When interstitial Cl in rhombohedral LaAlO3 [R-3c] (with the pure elements as reservoirs) is calculated with r2SCAN with HSE06 band edges (remark: a lower state may be missing; the guest may have taken a host atom's site; not checked against measurements), the midgap formation energy is 6.48 eV and the energetically most favorable charge state, Fermi level halfway between VBM and CBM is 1 e.

When a surface N atom (bonded to 5 Ti, and to C of the adsorbate; level with the adsorbate-free surface's top heavy atom) beside intact adsorbed COS on clean TiN(100) slab (coverage 0.86 per nm²) is calculated with r2SCAN ΔSCF on r2SCAN+rVV10 geometries (remark: its lab check passed, but had no case like this), the E$_{B}$(N 1s) (E$_{F}$ = 0, calibrated to one experimental line) is 397.95 eV, the N 1s core-level shift with respect to the substrate line is 0.73 eV, the initial-state N 1s chemical shift referenced to the substrate signal is 0.31 eV and the final-state (screening) contribution to the N 1s binding energy shift from the substrate line is 0.42 eV.

We ran HSE06 on the complex formed by C incorporated on the N sublattice and a H interstitial defect in c-boron nitride (charge -1, spin 1/2, about Cs symmetry, nucleus: B with 1 H at 1.39 Å, 2 N at 1.51 Å and 1 C at 1.52 Å, with the most spin) (remark: this charge is never the stable one; in a test radical the isotropic part was over 25% off the all-electron value) and found that its boron-11 hyperfine tensor eigenvalue closest to zero is 22.8 MHz, its intermediate-magnitude principal value of A(¹¹B) is 22.9 MHz, its boron-11 HFC principal value (largest in magnitude) is 133 MHz and its part of the ¹¹B hyperfine constant a$_{iso}$ due to core-electron spin polarization is -54.0 MHz.

When a C atom (bonded to 3 H and C; one of 2 alike) of intact adsorbed iPrOH on clean GaN(10$\bar{1}$0) slab (coverage 1.01 per nm²) is calculated with r2SCAN+rVV10 (remark: at best metastable, as a reacted form is lower), the bonded C–H distance is 1.09 angstrom, the C-C bond distance is 1.51 angstrom and the vertical distance above the highest heavy atom of the adsorbate-free surface is 3.1 angstrom.